{"formula": "Mg at the Σ3 (112)[1-10] symmetric tilt grain boundary in fcc Rh", "case": "substituting for Rh, 2.83 solute atoms per nm²", "xc": "r2SCAN + Landauer transport", "remark": "this method missed its lab check on pure metals' clean boundaries; may not be converged", "change in specific resistance relative to the clean grain boundary [fΩ m²]": 0.11, "specific resistance [fΩ m²]": 0.478, "mean probability of electron backscattering at the interface [%]": 52.5, "G/A (Landauer) [×10¹⁵ S/m²]": 1.099}
{"formula": "hexagonal GaN (P63mc) with Hf substituting for 6.25% of the Ga atoms (2.7×10²¹ cm⁻³)", "case": "periodic neutral impurities, r2SCAN lattice of the undoped host, spin-orbit coupling neglected", "xc": "LAK on r2SCAN geometries", "remark": "not checked against measurements; the Fermi level is uncertain", "Fermi energy EF above the conduction-band minimum (CBM) [eV]": 1.761}
{"formula": "hafnium(IV) silicate", "sg": "I4₁/amd, No. 141", "case": "complex of Si-site Al and O-site N, charge +3, C1 symmetry, local vibrational mode: the only one, mainly a stretch of O-N", "xc": "DFT (r2SCAN)", "remark": "its lab check passed, but had no case like this", "harmonic wavenumber ν̃ [cm-1]": 1795, "harmonic LVM frequency (defect nitrogen as ¹⁵N instead of ¹⁴N) [cm-1]": 1763, "harmonic wavenumber after ¹⁶O → ¹⁸O isotopic substitution of one oxygen atom 1.17 Å from the defect's nitrogen [cm-1]": 1749}
{"formula": "wurtzite gallium mononitride", "case": "complex of Ga-site Li and Ga-site Zn, spin-polarized, total moment 2 μB at charge state -1 and 1 μB at charge state -2", "xc": "hybrid DFT (HSE06)", "remark": "the pair isn't bound at some charges; from an extrapolated curve; such barriers missed their lab check, and real ones can be far lower", "classical electron capture barrier at charge -1 from the configuration coordinate diagram [eV]": 0.62, "Marcus barrier for electron capture in charge state -1 [eV]": 0.89, "classical h⁺ capture barrier (CCD curve crossing, q_initial = -2) [eV]": 0.14, "Marcus hole-capture barrier, q = -2 [eV]": 0.05}
{"formula": "(101)-oriented α-cristobalite SiO₂ with a single-silanol surface concentration of 4.9 × 10¹⁴ cm⁻²", "case": "surface O atom (bonded to H and Si, and to Sc of the adsorbate; level with the adsorbate-free surface's top heavy atom) beside the adsorbed product of the step O-Sc(C5H5)2* + O3 → O-Sc(C5H5)(C5H5O3)* (earlier: ScCp3 binds at O-H and loses Cp as CpH), coverage = 0.61/nm2", "xc": "PBEsol ΔSCF on r2SCAN+rVV10 geometries", "remark": "its lab check passed, but had no case like this; the product may have lower forms", "binding energy Eb of the oxygen 1s level with respect to the vacuum level of the surface without adsorbates (calibrated to one measured line) [eV]": 539.52, "ΔEB(O 1s) relative to the substrate line [eV]": 1.58}
{"formula": "surface obtained by adding 6.7 Br atoms per nm² to bare Al(110)", "case": "recoil ejection of AlBr from the surface, AlBr kicked as a unit along the outward surface normal, shared ligands included, bound by 7 Al-Al, 1 Al-Br and 1 Br-Al bonds, Al 2.24 Å below the topmost atom, 0.90 nm² supercell, T = 0 K, one 3.651 eV recoil trajectory", "xc": "r2SCAN molecular dynamics", "Δz(AlBr, t = 22.71 fs) [Å]": 0.56, "Δz(AlBr, t = 46.06 fs) [Å]": 1.04, "Δz(AlBr, t = 71.76 fs) [Å]": 1.51, "Δz(AlBr, t = 102.48 fs) [Å]": 2.07, "Δz(AlBr, t = 129.75 fs) [Å]": 2.54, "Δz(AlBr, t = 160.92 fs) [Å]": 3.03}
{"formula": "gaseous NbCl5(SMe2)", "case": "name: pentachloro(dimethyl sulfide)niobium", "xc": "binary-encounter-Bethe (BEB) theory on G0W0 levels//ωB97X-D3(BJ)", "remark": "not checked against measurements", "peak total electron-impact ionisation cross-section [Å²]": 32.4, "incident electron energy at maximum ionization cross section [eV]": 68}
{"formula": "4H-SiC(0001) slab with one H adsorbed on every first-layer Si atom", "case": "band of the antisymmetric C-H stretch of CH3 bonded to N (the highest in wavenumber of 3 such; 3 modes per cell) at the reacting site after the step Si-H* + Hf(NMe2)4 → Si-Hf(NMe2)3* + HNMe2, cell covering 1.0 square nanometres", "xc": "r2SCAN+rVV10", "remark": "the product may have lower forms", "intensity-weighted centroid of the harmonic frequencies [cm-1]": 3112, "Morse-estimated fundamental ν01 [cm-1]": 2983, "harmonic frequency with H replaced by D [cm-1]": 2300}
{"formula": "reaction RuCp2* → Ru(Cp)* + (Cp)* on Ru(0001) precovered with 7.5 CO per nm²", "case": "1.59 nm² of surface per periodic cell", "xc": "optB88-vdW//rev-vdW-DF2", "remark": "the same calculation in rev-vdW-DF2 missed its lab check on clean surfaces' barriers; DFT didn't follow the whole path; the clean surface's value is doubtful", "difference in gas-referenced transition-state energy between the covered and clean surfaces (covered − clean) [eV]": -0.40}
{"formula": "one Nb adatom at the A step of Cu(111), the step with a square microfacet", "xc": "transition-state theory on RPBE with r2SCAN+rVV10's prefactor", "remark": "the same calculation in r2SCAN+rVV10 missed its lab check on barriers; the adatom is metastable, as it's lower once it enters or rearranges the surface", "Γ_hop per path for step descent at 25 °C [s⁻¹]": 0.0048, "Γ_hop per path for step descent at 100 °C [s⁻¹]": 4.0, "Γ_hop per path for step descent at 250 °C [s⁻¹]": 8500, "Γ_hop per path for step descent at 400 °C [s⁻¹]": 590000}
{"formula": "dimerized Si₀.₅Ge₀.₅(100)-(2×1) with all dimer atoms singly capped by chlorine", "case": "etch step (*Ge)2GeCl2 + HCl(g) → (*Ge)GeCl3 + *GeH (HCl breaking the Ge-Ge back bond; once the site has reacted with 1 HCl), attack on the 2.46 Å bond of Ge, initial distances to Cl, Cl, Ge and Ge of 2.17, 2.18, 2.45 and 2.46 Å respectively, 1.22 nm² slab cell", "xc": "HSE06-D3(BJ)//r2SCAN+rVV10", "remark": "not checked against measurements; includes the strain of a crowded layer; one random arrangement of the alloy", "ΔE_ads prior to reaction (< 0 when bound) [eV]": -0.20, "product energy relative to the separated reactants [eV]": -0.09}
{"formula": "gaseous AlMe(Me-amd)", "case": "name: (N,N'-dimethylacetamidinato)(methyl)aluminium", "xc": "G0W0@ωB97X-D3(BJ)//ωB97X-D3(BJ)", "remark": "not checked against measurements", "binding energy of occupied level 7, counted from the highest, with levels of like energy grouped [eV]": 12.4, "binding energy of occupied level 8, counted from the highest, with levels of like energy grouped [eV]": 13.1, "binding energy of occupied level 9, counted from the highest, with levels of like energy grouped [eV]": 14.0, "binding energy of occupied level 10, counted from the highest, with levels of like energy grouped [eV]": 14.4, "binding energy of occupied level 11, counted from the highest, with levels of like energy grouped [eV]": 14.7, "binding energy of occupied level 12, counted from the highest, with levels of like energy grouped [eV]": 15.0}
{"formula": "exchange reaction TaH₂(CH₃)Cl₂(g) + BH₃(g) → TaH₃Cl₂(g) + BH₂CH₃(g)", "xc": "ωB97X-D3(BJ)", "length of the newly formed Ta–H bond in the first product [Å]": 1.73, "Mayer bond order of the new Ta-H bond in the first product": 0.95, "q_Hirshfeld(Ta) in product 1 [e]": 0.52, "length of the newly formed B–C bond in the second product [Å]": 1.56, "Mayer bond order between the newly bonded B and C atoms in the second product": 1.16, "Hirshfeld charge of the boron atom in the second product [e]": 0.18}
{"formula": "O_i point defect near the SiO₂-on-Si₃N₄ interface", "case": "d = 3.0 Å from interface 1 into a-SiO₂, bonding: 2 Si (q = 0), 2 Si (q = -2)", "xc": "TASK", "remark": "one site in one model; the defect moves or rebonds away from this site; not converged with the cell's size; its depth differs with its charge; the same calculation in HSE06 missed its lab check", "effective correlation energy U (negative for negative-U behavior), charge state -1 [eV]": 0.06}
{"formula": "gas-phase dissociative ionization e⁻ + RuH(iPr-amd)(CO)2 → RuH(CO)2 + iPr-amd⁺ (rearranged) + 2 e⁻", "case": "iPr-amd: N,N'-diisopropylacetamidinato", "xc": "B2GP-PLYP-D3(BJ)//ωB97X-D3(BJ)", "remark": "not checked against measurements", "thermochemical threshold at 0 K [eV]": 10.08}
{"formula": "vanadium(III) nitride", "sg": "P6̄m2, No. 187", "case": "Os interstitial migration", "xc": "RPBE on r2SCAN geometries", "remark": "not checked against measurements", "barrier to migration parallel to the (001) plane [eV]": 1.34, "3D migration barrier [eV]": 1.37, "highest saddle-point energy along the Os diffusion path relative to bulk Os [eV]": 13.68, "energy cost of the true interstitial over the most stable form, where it replaces a host atom on its site [eV]": 1.14, "migration barrier for purely interstitial diffusion, without occupying a host lattice site [eV]": 0.50}